Calculated properties

* DyTl (Pm-3m): DFT (r2SCAN) intensity reflection coefficient at 450 nm 64 %, intensity reflection coefficient at 550 nm 64 %, intensity reflection coefficient at 633 nm 62 %, intensity reflection coefficient at 650 nm 62 %
* MnFe (Imma): DFT (r2SCAN) (remark: metallic, and in good metals electrons carry most of the heat) Pugh's ductility index (B/G) 1.63, compressional wave velocity 5.41 km/s, shear sound velocity 3.14 km/s, mean sound velocity v_m 3.49 km/s, Debye temperature T_D 443 K, minimum phonon thermal conductivity 1.2 W m-1 K-1
* Rb2CaEuP2 (P-4m2): r2SCAN+rVV10 magnetic moment 0.00 Bohr magnetons per atom
* NaPbNpBr6 (P-31c): r2SCAN+rVV10 mean atomic volume 34.2 Å^3/atom